crystal & symmetry & system & functional & computed direct gap E$_{g}$,dir [eV] \\
\hline
orthorhombic S & #63 & at 4.5 GPa & HSE06+D3 & 1.552 \\
orthorhombic SrAu$_{2}$SnSe$_{4}$ & #23 & - & revPBE0 & 2.542 \\